Compound	Space group	System	Functional	Remark	Result
gold (Au)	Fm3̄m, no. 225	free-standing 0.71 nm thick (111) film, 3 atomic layers, with 6.8 N atoms/nm² adsorbed in an ordered layer on the top face	DFT-r2SCAN	the adsorbed layer is unstable against desorbing as molecules	density of states at the Fermi level (per atom of the conductor) 0.435 states/(eV atom)
tantalum heminitride (Ta₂N)	P3̄m1, no. 164	free-standing 1.78 nm thick (10-10) film, 20 atomic layers, both faces Ta-terminated and cut 0.89 Å above the next Ta layer	RPBE on rescaled r2SCAN geometries	functionals differ widely on its moments	density of states at the Fermi level 0.588 states/(eV atom)
zirconium(III) nitride (ZrN)	Fm3̄m, no. 225	randomly placed W atoms on Zr sites, 12.0 per 100 lattice sites, or 24% of the Zr sites	LDA on PBEsol geometries	-	density of states at the Fermi level 0.31 states/(eV atom)
ScAl intermetallic	Pm3̄m, no. 221	free-standing 1.52 nm diameter [100] nanowire, 32 atoms per repeat, as Al16Sc16	RPBE on rescaled r2SCAN geometries	-	density of states at the Fermi level 0.600 states/(eV atom)
vanadium disilicide (VSi₂)	P6₂22, no. 180	free-standing 1.9 nm thick (0001) film, 9 atomic layers	PBEsol on rescaled r2SCAN geometries	-	density of states at the Fermi level 0.692 states/(eV atom)
Ru₂Al₃ intermetallic	I4/mmm, no. 139	free-standing 0.36 nm thick (101) film, 6 atomic layers, both faces Al-terminated and cut 0.58 Å above the next Al layer	PBEsol + non-self-consistent spin-orbit coupling on rescaled r2SCAN geometries	partly reconstructed from the ideal cut	density of states at the Fermi level 0.388 states/(eV atom)
ditungsten nitride (W₂N)	I4₁/amd, no. 141	free-standing 0.39 nm thick (001) film, 6 atomic layers, both faces W-terminated and cut 0.14 Å above the next N layer	PBEsol on rescaled r2SCAN geometries	-	density of states at the Fermi level 0.494 states/(eV atom)
CoSi	P213	free-standing 0.62 nm thick (110) film, 12 atomic layers, both faces Si-terminated and cut 0.58 Å above the next Co/Si layer, with 3.7 F atoms/nm² adsorbed in an ordered layer on the top face	RPBE on rescaled r2SCAN geometries	functionals differ widely on its moments	density of states at the Fermi level (per atom of the conductor) 0.619 states/(eV atom)
rhodium monosilicide (RhSi)	Pnma, no. 62	free-standing 0.77 nm thick (010) film, 5 atomic layers	PBEsol + non-self-consistent spin-orbit coupling on rescaled r2SCAN geometries	functionals differ widely on its moments	density of states at the Fermi level 0.667 states/(eV atom)
Al3Sc	Pm-3m	randomly placed Mg atoms on Al sites, 5.8 per 100 lattice sites, or 8% of the Al sites	r2SCAN on PBEsol geometries	-	density of states at the Fermi level 0.30 states/(eV atom)
CuAl2	I4/mcm	free-standing 0.8 nm thick (100) film, 8 atomic layers, both faces Al-terminated and cut 1.09 Å above the next Al layer, with 3.5 N atoms/nm² adsorbed in an ordered layer on the top face	PBEsol on rescaled r2SCAN geometries	partly reconstructed from the ideal cut	density of states at the Fermi level (per atom of the conductor) 0.386 states/(eV atom)
titanium (Ti)	P6₃/mmc, no. 194	free-standing 0.67 nm thick (10-11) film, 6 atomic layers, both faces Ti-terminated and cut 0.37 Å above the next layer	DFT-r2SCAN	magnetic here, unlike the bulk, perhaps spuriously; functionals differ widely on its moments	density of states at the Fermi level 0.818 states/(eV atom)
PdSi	Pnma	free-standing 0.64 nm diameter [100] nanowire, 12 atoms per repeat, as Pd6Si6	RPBE on rescaled r2SCAN geometries	-	density of states at the Fermi level (broadened, with the Fermi level inside its gap) 0.534 states/(eV atom)
Cu	Fm-3m	randomly placed Ag atoms on Cu sites, 25.0 per 100 lattice sites	DFT-PBEsol	-	density of states at the Fermi level 0.30 states/(eV atom)
Ru2Si	Pnma	free-standing 0.79 nm diameter [010] nanowire, 15 atoms per repeat, as Ru10Si5	RPBE on rescaled r2SCAN geometries	functionals differ widely on its moments	density of states at the Fermi level 0.735 states/(eV atom)
elemental ruthenium (Ru)	P6₃/mmc, no. 194	randomly placed I atoms on Ru sites, 3.1 per 100 lattice sites	LDA on PBEsol geometries	-	density of states at the Fermi level 0.82 states/(eV atom)